Compound, Symmetry, Theory, Result
SrLi4N2, #141, HSE, mean atomic volume 13.7 Å³/atom
barium diamide, #107, "G0W0 from r²SCAN, before the exciton", "calculated Eg (G0W0, no excitonic correction) 4.66 eV"
Co3Ce2Si, #166, GGA-PBE, net magnetization 0.00 Bohr magnetons per atom
GeH2S3, #9, r²SCAN, mean atomic volume 20.4 Å³/atom